{"compound": "MgCsCl3", "space_group": "P63/mmc, No. 194", "method": "a fit to the RPA's screening (on r²SCAN's bands)", "screening parameter μ [Å⁻¹]": 1.29}
{"compound": "Pt2Ca5Sb", "space_group": "I4/mcm, No. 140", "method": "DFT (r2SCAN)", "theoretical VBM–CBM gap [eV]": 0.00}
{"compound": "Ge:Ga ([Ga] = 10^19.9 cm⁻³) grown at 900 °C", "method": "r²SCAN", "remark": "in holes, at the solubility limit", "log₁₀(doping limit/cm⁻³)": 20.94}
{"compound": "In3Ag2CuY3", "space_group": "P-62m, No. 189", "system": "(11-21) surface plane", "method": "RPBE", "remark": "on the YAg side of (11−21), nearest to Y", "activation barrier Ea for dissociating gaseous N2 on the surface, calculated with the RPBE functional [eV]": 0.58, "ΔE‡(N2* dissociation, RPBE) [eV]": 0.72, "RPBE dissociative adsorption energy of N2 (adjacent fragments) [eV]": -0.48}